DFT results

DFT (r2SCAN) run on HfZn (Pm-3m), (110) surface finished: electron work function = 4.30 eV
r2SCAN+rVV10 run on YSc3O6 (Ia-3) finished: modulus of elasticity in shear = 80 GPa, Young modulus = 208 GPa
DFT (r2SCAN) run on Ag3 Sn1 Te3 (R-3, No. 148) finished: cell volume per atom = 27.7 A^3/atom
hybrid DFT (HSE06) run on La4Ti3O8S4 (C2) finished: cell volume per atom = 16.0 A^3/atom
DFT (r2SCAN) run on Fe1 Mn2 Si1 (F-43m, No. 216) finished: total magnetic moment per atom = 0.50 μ_B/atom
hybrid DFT (HSE06) run on Cs1 N2 Nb1 (Pbca, No. 61) finished: calculated minimum direct band gap = 2.71 eV, calculated energy gap including spin-orbit interaction = 2.68 eV
DFT (PBEsol) run on D8m Cr5Si3 finished: total magnetic moment per atom = 0.00 μ_B/atom
r2SCAN+U run on Ge1 O4 V1 (Cmmm, No. 65) finished: formation enthalpy = -2.19 eV per atom
r2SCAN+U run on Ba2 Ce1 Mn1 O5 (Imma, No. 74) finished: total magnetic moment per atom = 0.00 μ_B/atom
DFT (r2SCAN) run on Mg2Ni4C (I4/mmm) finished: total magnetic moment per atom = 0.00 μ_B/atom
DFT (r2SCAN) run on In5 La1 Ru1 (P4/mmm, No. 123) finished: bulk modulus B_0 = 74 GPa
the study of a defect (r2SCAN+rVV10, against HSE06's band edges) run on Al1 Cu2 In1 Te4 (I-4, No. 82), platinum at the copper position finished: defect formation energy for a midgap Fermi level, minimized over the allowed atomic chemical potentials = 1.81 eV
r2SCAN for the defects, against the other code's G0W0 band edges run on α-SrSiO3 (C2/c) finished: p-type doping limit above the G0W0 VBM = 2.19 eV, n-type dopability limit E_C − E_F (E_C from one-shot GW) = 0.76 eV
r2SCAN+rVV10 run on Cs2 Se4 Te1 (C2/m, No. 12) finished: cell volume per atom = 35.1 A^3/atom
the study of a defect (r2SCAN+rVV10, against HSE06's band edges) run on MgSnAsP (I212121), Si on As's site finished: defect formation energy for a midgap Fermi level, minimized over the allowed atomic chemical potentials = 2.29 eV
DFT (r2SCAN) run on Ge1 Mn1 Ti1 (P-62m, No. 189) finished: total magnetic moment per atom = 0.86 μ_B/atom